HISS run on monoclinic hafnium dioxide, V(O)–Ba(Hf) center, 3-fold Hf-coordinated O site, mean distance 2.08 Å, total magnetic moment 0 μB for q = +2 and 1 μB for q = +1 (remark: one charge is never the lowest (negative U); one vibration describes it poorly; the carrier changes its orbital on the way; from an extrapolated curve; such barriers missed their lab check, and real ones can be far lower) finished: electron capture barrier Eb (classical, CCD, initial charge state q = +2) = 0.00 eV, Marcus-theory energy barrier to electron capture, initial charge +2 = 0.06 eV